First-principles data

Compound, System, Functional, Remark, "log10 γ (reaction probability per gas-phase collision with the surface, no blocking by the layer, 300 °C)"
the reaction CH3CH2I* → CH2CH2I* + H* on Mo(110) precovered with 5.3 Br per nm², 1.12 nm² cell, harmonic transition-state theory on RPBE//rev-vdW-DF2, "the layer rearranges into a higher form than its reference, and a lower one may exist; any barrier to entering the layer is left out; the saddle is mainly another motion than the bond's breaking; further bonds break past the saddle", -10.7